With ωB97X-D3(BJ), we obtain for an intermediate in the gas-phase exchange of ligands between MoHF₅ and BH₃ to give MoH₂F₄ and BH₂F (singlet state, off-pathway, with both old and new bonds present) a molybdenum–fluorine distance for the bond that the reaction cleaves of 2.14 Å, a Mo-F Mayer bond order (bond broken by the reaction) of 0.32, a boron–hydrogen distance for the bond that the reaction cleaves of 1.37 Å, a B-H Mayer bond order (bond broken by the reaction) of 0.45, a Mo–H distance (bond formed in the reaction) of 1.84 Å and a Mo-H MBO (bond formed on reaction) of 0.51.
With r²SCAN+rVV10 with PBEsol's Born charges and ε∞, we obtain for rutile TiO₂ with 1 Ti replaced by Zn and 2 by Ta in a supercell of 16 formula units (energetically preferred among the configurations studied, no residual stress, space group No. 8 (Cm), a ≤ b (ideal rutile host axes), monodomain at 0 K with strain held fixed) (remark: this method missed its lab check; the rutile cell can't hold a distortion that may lower it; functionals disagree on how polar it is; seems to include a switch that may be irreversible; the cell is polar, so this may be a frozen ferroelectric's response; undoped rutile TiO2 comes out much too soft) a differential permittivity along c averaged over fields from −1 to +1 MV/cm of 246, a P_ind (1 MV/cm, c axis, stiffer polarity) of 15.99 μC/cm², a stored energy density U for a 1 MV/cm field in the less polarizable sense of the c axis of 6.83 J/cm³, an induced polarization at 1 MV/cm in the softer direction along the c axis of 27.38 μC/cm² and a W_st at 1 MV/cm (field along the softer of ±c) of 8.97 J/cm³.